DFT results

Calculations on SnGe3S4 in Cm with DFT-PBEsol yield a ΔEf of -0.3 eV atom⁻¹.
Calculations on W2SSe3 in P3m1 with DFT-r2SCAN (remark: doubtful: it includes the strain energy of another functional's geometry) yield a ΔEf of -0.7 eV atom⁻¹.
Calculations on Heusler InAg₂Sc with WC yield a ΔEf of -0.4 eV atom⁻¹.
With DFT (LDA), we obtain for TaV3O8 in Amm2 (remark: doubtful: it includes the strain energy of another functional's geometry) a ΔEf of -2.7 eV atom⁻¹.
Calculations on ordered SnS₁.₅Se₀.₅ in #8 (Cm-type order, 33% pairs of dissimilar atoms) with PET-OMat-S (machine-learned potential) (remark: doubtful: it includes the strain energy of another functional's geometry) yield a ΔEf of -0.4 eV atom⁻¹.
Calculations on ordered CdHf₀.₅Ti₀.₅O₃ in #146 with DFT-PBE yield a ΔEf of -2.4 eV atom⁻¹.
With WC, we obtain for Hf3TiS8 in P2/m (remark: doubtful: it includes the strain energy of another functional's geometry) a ΔEf of -1.6 eV atom⁻¹.
Calculations on TaC in #194 with PET-MAD-S 1.6 (machine-learned potential) yield a ΔEf of -0.6 eV atom⁻¹. When TaC (Fm-3m) is measured, the formation enthalpy is -146.4 kJ/mol, or -0.7587 eV/atom (single crystal, 298 K).